Computed values

Crystal; Space group; Case; Theory; Remark; Result
RhPdAs; P4/nmm, no. 129; -; PET-OMat-S (machine-learned potential); without LO-TO splitting; top zone-centre optical mode 281 1/cm
WPt5Cu4 (110); P4/mmm, no. 123; 5.9 Å thick; HSE; doubtful: it includes the strain energy of another functional's geometry; surface formation energy 2.1 J m⁻²
Li2CdSiSe4; I-42m, no. 121; -; GGA-PBEsol; -; E_form -0.8 eV/atom
In3GaP4 (100); I-42m, no. 121; 14.4 Å thick; LDA; -; ionization potential 5.4 eV